First-principles data

1. K₂HoYSe₄ [P2/m]: r2SCAN+rVV10 electrons per atom (filled shells, K 3p) 6.0, band centre from the valence band top (filled shells, K 3p) -13.17 eV, electrons per atom (filled shells, Ho 5d) 1.8, electrons per atom (filled shells, Y 4d) 1.7, electrons per atom (filled shells, Se 4p) 4.9, band centre from the valence band top (filled shells, Se 4p) -1.59 eV
2. CsRbP₃ [Fmmm]: r2SCAN+rVV10 electrons per atom (filled shells, Cs 5p) 6.0, band centre from the valence band top (filled shells, Cs 5p) -9.68 eV, electrons per atom (filled shells, Rb 4p) 6.0, band centre from the valence band top (filled shells, Rb 4p) -11.86 eV, electrons per atom (filled shells, P 3p) 3.8, band centre from the valence band top (filled shells, P 3p) -3.46 eV
3. Y₃Sc₃IrSi₂ [P-62m]: r²SCAN electrons per atom (filled shells, Si 3p) 3.4, band centre from the Fermi level (filled shells, Si 3p) -2.27 eV
4. SrMg₉Zn₃ [C2/m]: r²SCAN electrons per atom (filled shells, Zn 3d) 10, band centre from the Fermi level (filled shells, Zn 3d) -7.45 eV